compound, symmetry, case, functional, remark, ionization energy [eV]
Ba2TaN3, C2/c, "(001) surface, 13.2 Å film", HSE12s, -, 4.1
Mn2NiO8, P-3, "two-dimensional structure, 1 layer", DFT-LDA, -, 7.7
Sr4PbSe5, I4/m, "(100) surface, 4.9 Å film", HSE06 hybrid DFT, -, 4.5
GaSBr, Pmn21, "two-dimensional structure, 2 layers", r²SCAN+D3(BJ), -, 6.9
Al2O3, C2/c, "(110) surface, 9.3 Å film", DFT (PBEsol), -, 7.7
InAl4N5 (1 0 0), I-4, 14.2 Å film, r²SCAN+SOC, -, 6.0
BeHg4Te5, -, "(010) slab, about 9 Å thick (on the ordered crystal's own axes), with Se for the outermost Te", DFT (PBEsol), -, 5.2
InGa3P2As2, Cm, "(010) surface, 6.0 Å film", HSE06@PBE, -, 5.6
CdHg2Zn2Se5 (1 0 0), Imm2, 8.3 Å film, HISS, -, 6.2
B5As3Sb2 (1 0 0), C2, 7.8 Å film, HISS, -, 5.8
Hf2CN4 (11-20), P-3m1, 7.0 Å film, HSE06 hybrid DFT, -, 5.7
YAsS (0 1 0), Pnma, 3.8 Å film, HSE06 hybrid DFT, -, 5.6
Na2Tl3Br5, -, "(100) slab, about 13 Å thick (on the ordered crystal's own axes), with Cs for the outermost Tl", DFT (PBEsol), -, 4.7
Mg2SeI2, R-3m, "two-dimensional structure, 3 layers", rev-vdW-DF2, -, 6.3
InB2P2As (11-20), P3m1, 3.5 Å film, HISS, doubtful: this k-mesh is coarse for a metal, 6.2
Al2CS (1 1 0), I-42d, 8.9 Å film, rMS-RPBEl, -, 4.9